* La2O2Se (I4/mmm): r²SCAN, of the electrons alone, at long wavelengths n 2.355, optical birefringence 0.130
* KVTeO6 (C2): r²SCAN, of the electrons alone, at long wavelengths n 2.103, optical birefringence 0.141
* YO(IO₃) (Pca2₁): r²SCAN, of the electrons alone, at long wavelengths n 2.058, optical birefringence 0.118
* CsBiO₂ (C2/c): r²SCAN, of the electrons alone, at long wavelengths n 1.901, optical birefringence 0.286
* NaAsSe₂ (C2/c): r²SCAN, of the electrons alone, at long wavelengths n 2.818, optical birefringence 1.247
* PbHfF₆ (Fm3̄m): r²SCAN, of the electrons alone, at long wavelengths n 1.454, optical birefringence 0.000
* Sc₂CBr₂ (R3̄m): r²SCAN, of the electrons alone, at long wavelengths n 2.693, optical birefringence 0.720
* KBi3O6 (R3): r²SCAN, of the electrons alone, at long wavelengths n 2.464, optical birefringence 0.004
* LiAg2AlF6 (Fm-3m): r²SCAN, of the electrons alone, at long wavelengths n 1.618, optical birefringence 0.000
* LiHgB₃O₆ (P2₁/c): r²SCAN, of the electrons alone, at long wavelengths n 1.715, optical birefringence 0.216
* KCd(CO₃)F (P6̄m2): r²SCAN, of the electrons alone, at long wavelengths n 1.621, optical birefringence 0.145
* CoAlO₃ (R3c): r²SCAN, of the electrons alone, at long wavelengths n 2.591, optical birefringence 0.094
* CsTaO₃ (Pmma): r²SCAN, of the electrons alone, at long wavelengths n 1.867, optical birefringence 0.153
* SrHf(PO₄)₂ (C2/m): r²SCAN, of the electrons alone, at long wavelengths n 1.683, optical birefringence 0.023
* 2H-BaNiO3 (P63/mmc): r²SCAN, of the electrons alone, at long wavelengths n 2.360, optical birefringence 0.698
* MgBr₂O₄ (P2₁/c): r²SCAN, of the electrons alone, at long wavelengths n 1.757, optical birefringence 0.164